DFT results

formula  space group  system  method  remark  result
K interstitial in a-W₄N  -  starting positions at the largest voids, after relaxation, mean over sites  DFT (r2SCAN)  a learned potential made the glass  q_Bader(K) at the lowest-barrier saddle point 0.54 e; QTAIM atomic volume of K at the saddle point of the hop with the smallest migration barrier 13.4 Å3; magnetic moment of K at the easiest hop's saddle 0 μB; NN distance of K (saddle point, lowest-barrier hop) 2.42 Å
Ni3Si  Pm-3m  K on Si's site  DFT (r2SCAN)  -  q_Bader(K) 0.49 e; magnetic moment on the K atom 0.01 μB; relaxation volume 13.4 Å3; minimum K-Ni distance 2.62 Å